* ferroelectric orthorhombic HfO2, Ti_Hf-H_i, charge -3, C1 symmetry, local vibrational mode: the highest of 3: DFT (r2SCAN) KE(defect H)/KE(mode) 0.98